Calculations on V2FeB6 (space group R-3m, No. 166) with r²SCAN yield a ρ of 5.24 g/cm³, an energy relative to competing phases of 63 meV per atom, a crystal binding energy relative to isolated atoms of 6.20 eV atom⁻¹ and an electronic DOS g(EF) of 0.24 per eV per atom.
With r²SCAN, we obtain for Ni3VS4 (space group C2/m, No. 12) a ρ of 5.09 g/cm³, an energy relative to competing phases of 45 meV per atom, a crystal binding energy relative to isolated atoms of 4.47 eV atom⁻¹ and an electronic DOS g(EF) of 0.26 per eV per atom.
With r²SCAN, we obtain for TiNi2Be (space group Fm-3m, No. 225) a ρ of 6.50 g/cm³, a crystal binding energy relative to isolated atoms of 4.85 eV atom⁻¹ and an electronic DOS g(EF) of 0.65 per eV per atom.
Calculations on NaFeO3 (space group R-3, No. 148) with r²SCAN yield a ρ of 3.87 g/cm³ and a crystal binding energy relative to isolated atoms of 4.35 eV atom⁻¹.
Calculations on Ba2PtOsN2 (space group P-3m1) with r2SCAN+rVV10 yield a ρ of 7.30 g/cm³, an energy relative to competing phases of 113 meV per atom and a crystal binding energy relative to isolated atoms of 5.40 eV atom⁻¹.
With r²SCAN, we obtain for Li2TlBO3 (space group C2/m, No. 12) a ρ of 4.27 g/cm³ and a crystal binding energy relative to isolated atoms of 4.88 eV atom⁻¹.
Calculations on LuMnGe (space group P4/nmm) with r²SCAN yield a ρ of 8.91 g/cm³, an energy relative to competing phases of 16 meV per atom, a crystal binding energy relative to isolated atoms of 4.47 eV atom⁻¹ and an electronic DOS g(EF) of 0.57 per eV per atom.
Calculations on calcite-type FeBO3 (space group R-3c) with PBE+U yield a ρ of 4.09 g/cm³. In the lab, it shows a density of 4.28 g/cm³ (trigonal, 298 K, X-ray density).